formula & system & method & result \\
\hline
MoO$_3$(C$_2$H$_3$O$_2$)(OH)²⁻ ion in water solution & distorted trigonal bipyramidal, singlet, ligand bound by 1 carboxyl O; ligand, in any protonation state: acetate & ωB97M-V/SMD//B3LYP-D4 with no outer waters & intrinsic atomic orbital partial charge on molybdenum 1.84 e; intrinsic atomic orbital charge on the acetate ligand -0.86 e; mean intrinsic atomic orbital (IAO) charge per oxo group -0.82 e; IAO charge on the hydroxide ligand -0.52 e; maximum hydrogen IAO charge 0.388 e \\
uncharged aqueous species [Mo(OH)$_3$(H$_2$O)$_3$] & octahedral structure, 2S + 1 = 4 & ωB97M-V/SMD//B3LYP-D4 with no outer waters & intrinsic atomic orbital partial charge on molybdenum 1.42 e; IAO group charge averaged over the water ligands 0.15 e; IAO group charge averaged over the hydroxide ligands -0.62 e; maximum hydrogen IAO charge 0.435 e; unpaired spin population on the Mo atom 2.79 \\
[MoO$_2$(C$_3$H$_4$O$_3$)(OH)(H$_2$O)]⁻(aq) & distorted octahedral, singlet, ligand bound by 1 alcohol O and 1 carboxyl O; ligand, in any protonation state: L-lactate & ωB97M-V/SMD//B3LYP-D4 with no outer waters & intrinsic atomic orbital partial charge on molybdenum 1.86 e; intrinsic atomic orbital charge on the L-lactate ligand -1.16 e; mean intrinsic atomic orbital (IAO) charge per oxo group -0.67 e; IAO charge on the hydroxide ligand -0.44 e; q$_{IAO}$(H2O ligand) 0.08 e; maximum hydrogen IAO charge 0.422 e \\
MoF$_6$²⁻ ion in water solution & octahedral, spin multiplicity 3 & ωB97M-V/SMD//B3LYP-D4 with no outer waters & intrinsic atomic orbital partial charge on molybdenum 1.91 e; average IAO charge per F ligand -0.65 e; unpaired spin population on the Mo atom 1.76 \\
uncharged aqueous species [MoO$_2$(C$_6$H$_4$NO$_2$)(OH)(H$_2$O)] & distorted octahedral, singlet, ligand bound by 1 carboxyl O and 1 ring N; ligand, in any protonation state: picolinate & ωB97M-V/SMD//B3LYP-D4 with no outer waters & intrinsic atomic orbital partial charge on molybdenum 1.86 e; intrinsic atomic orbital charge on the picolinate ligand -0.41 e; q$_{IAO}$(H2O ligand) 0.12 e; IAO charge on the hydroxide ligand -0.37 e; mean intrinsic atomic orbital (IAO) charge per oxo group -0.60 e; maximum hydrogen IAO charge 0.435 e \\
aqueous [Mo(NH$_3$)(H$_2$O)$_5$]³⁺ ion & octahedral structure, 2S + 1 = 4 & ωB97M-V/SMD//B3LYP-D4 with no outer waters & intrinsic atomic orbital partial charge on molybdenum 1.58 e; intrinsic atomic orbital charge on the ammonia ligand 0.29 e; IAO group charge averaged over the water ligands 0.22 e; maximum hydrogen IAO charge 0.455 e; unpaired spin population on the Mo atom 2.92 \\
MoO$_2$(C$_6$H$_5$O$_7$)(OH)²⁻ ion in water solution & distorted octahedral, singlet, ligand bound by 1 alcohol O and 2 carboxyl O, protonated at carboxyl O; ligand, in any protonation state: citrate & ωB97M-V/SMD//B3LYP-D4 with no outer waters & intrinsic atomic orbital partial charge on molybdenum 1.85 e; intrinsic atomic orbital charge on the citrate ligand -2.07 e; mean intrinsic atomic orbital (IAO) charge per oxo group -0.67 e; IAO charge on the hydroxide ligand -0.44 e; maximum hydrogen IAO charge 0.400 e \\
uncharged aqueous species [MoO$_2$(C$_6$H$_7$O$_7$)(OH)] & distorted octahedral, singlet, ligand bound by 1 alcohol O and 2 carboxyl O, protonated at carboxyl O ×3; ligand, in any protonation state: citrate & ωB97M-V/SMD//B3LYP-D4 with no outer waters & intrinsic atomic orbital partial charge on molybdenum 1.86 e; intrinsic atomic orbital charge on the citrate ligand -0.21 e; IAO charge on the hydroxide ligand -0.40 e; mean intrinsic atomic orbital (IAO) charge per oxo group -0.62 e; maximum hydrogen IAO charge 0.447 e \\
[MoO$_3$(OH)]⁻(aq) & tetrahedral geometry, singlet state & ωB97M-V/SMD//B3LYP-D4 with no outer waters & intrinsic atomic orbital partial charge on molybdenum 1.88 e; mean intrinsic atomic orbital (IAO) charge per oxo group -0.81 e; IAO charge on the hydroxide ligand -0.45 e; maximum hydrogen IAO charge 0.415 e \\
aqueous [Mo(H$_2$O)$_6$]³⁺ ion & octahedral structure, 2S + 1 = 4 & ωB97M-V/SMD//B3LYP-D4 with no outer waters & intrinsic atomic orbital partial charge on molybdenum 1.62 e; IAO group charge averaged over the water ligands 0.23 e; maximum hydrogen IAO charge 0.454 e; unpaired spin population on the Mo atom 2.89 \\
[MoOCl$_2$(OH)$_2$(H$_2$O)]⁻(aq) & distorted octahedral, S = 1/2 & ωB97M-V/SMD//B3LYP-D4 with no outer waters & intrinsic atomic orbital partial charge on molybdenum 1.61 e; average IAO charge per Cl ligand -0.59 e; q$_{IAO}$(H2O ligand) 0.08 e; IAO group charge averaged over the hydroxide ligands -0.47 e; intrinsic atomic orbital (IAO) partial charge of the oxo ligand -0.56 e; maximum hydrogen IAO charge 0.419 e \\
MoO$_2$(C$_2$O$_4$)$_2$²⁻ ion in water solution & distorted octahedral, singlet, ligand bound by 4 carboxyl O; ligand, in any protonation state: oxalate & ωB97M-V/SMD//B3LYP-D4 with no outer waters & intrinsic atomic orbital partial charge on molybdenum 1.86 e; mean intrinsic atomic orbital charge per oxalate ligand -1.35 e; mean intrinsic atomic orbital (IAO) charge per oxo group -0.58 e \\